Simulation summary

a CuTl2Pb2(112) slab (P4bm, No. 100) was studied in DFT (r2SCAN), where its surface energy per unit area equals 0.38 J/m2.
a GeMoO4(110) slab (P2_1/c, No. 14) was studied in r2SCAN+U, where its surface energy per unit area equals 1.39 J/m2.
Within DFT (r2SCAN), a K2LiGdH6(110) slab (Fm-3m, No. 225) is found to have a surface energy per unit area of 0.25 J/m2.
a ZrRuB(210) slab (Pmma, No. 51) was studied in DFT-PBEsol, where its surface energy per unit area equals 3.01 J/m2.
a TiP-type ZrAs(10-10) slab was studied in DFT (r2SCAN), where its surface energy per unit area equals 1.17 J/m2.
Within DFT (r2SCAN), a ScTiTaOs4Al(102) slab (P4/mmm, No. 123) is found to have a surface energy per unit area of 3.11 J/m2.
a Hf2NiRuSb2(112) slab (I-42d, No. 122) (without spin polarization) was studied in DFT (r2SCAN) (remark: may be polar), where its surface energy per unit area equals 1.82 J/m2.
a KAu2(10-12) slab (P6/mmm, No. 191) was studied in r2SCAN+rVV10 (remark: perhaps lowered by a distortion), where its surface energy per unit area equals 0.52 J/m2.
Within DFT (r2SCAN), the (11-1) surface of Sr2Ca3Si2N6 (C2/m) is found to have a surface energy per unit area of 0.86 J/m2.
a Sc2Hf3Ge4(011) slab (Pnma, No. 62) was studied in DFT (r2SCAN), where its surface energy per unit area equals 1.63 J/m2.
Within r2SCAN+rVV10, a Mg3BSb3(0001) slab (P6_3/m, No. 176) is found to have a surface energy per unit area of 0.45 J/m2.
The (10-12) surface of Zr3Ta2Zn3C (P63/mcm) was studied in DFT-PBEsol, where its surface energy per unit area equals 2.20 J/m2.